Simulation summary

Formula; System; Functional; Remark; Result
O-vacancy defect near the interface of an amorphous SiO₂ film on amorphous InGaZnO₄; 1.3 Å into the amorphous InGaZnO4 from interface 1, total charge 0, reaction: the O vacancy + H2 → 2 H on its cations; r²SCAN+rVV10; "one path at one site in one model; not checked against measurements"; "activation barrier in the forward direction 0.63 eV; back-reaction barrier, Eb,rev 0.83 eV; ΔE = E_final − E_initial -0.20 eV"
TaF₅ adsorbed on the hydroxylated (0001) surface of α-Al₂O₃, with 15.3 bridging OH groups per nm²; molecular adsorption, coverage 0.73 nm⁻²; RPBE-D3//r²SCAN+rVV10; "not checked against measurements; counts from the monomer, though the vapour can be largely dimers; a bond of the surface opens"; adsorption energy, negative when adsorption is favourable -1.66 eV